Q: What does r2SCAN with half a core hole give for an O atom (neighbours Ga at 1.78 Å (which has 4 O), Ga at 1.80 Å (4 O); 3.77 Å from the defect) at an O vacancy (charge 0; the missing O was bonded to 1 In and 2 Ga; nearest metals Ga at 1.4 Å, Ga at 1.5 Å, In at 3.3 Å, In at 3.4 Å and Ga at 3.5 Å) in amorphous In-Ga-Zn-O (In:Ga:Zn = 1:2:1) (1 eV line broadening, absolute energy scale set by the measured peak of ZnO) (remark: such values missed their lab check; a learned potential made the glass; includes a lasting rearrangement of the glass)?
A: The onset energy of the oxygen K-edge NEXAFS spectrum at the 0.25 Mb level is 531.90 eV, the spectral centroid Ec of the oxygen K-edge absorption in the range 528 to 548 eV is 539.00 eV, the O K-edge NEXAFS peak position (1st of 4) is 534.7 eV, the position of the 2nd of 4 oxygen K-edge absorption peaks is 537.9 eV, the energy of the 3rd of 4 absorption maxima at the oxygen K edge is 544.2 eV and the position of the 4th of 4 absorption peaks at the O K edge is 546.8 eV.

Q: What does DD-RSH-CAM give for Na replacing Zr in tetragonal zirconium(IV) silicate (ZrSiO₄) (I4₁/amd)?
A: The ε(+1/−1) − Ev is 2.03 eV, the Ec − ε(+1/−1) is 5.97 eV, the ε(−1/−3) − Ev is 2.57 eV and the Ec − ε(−1/−3) is 5.43 eV.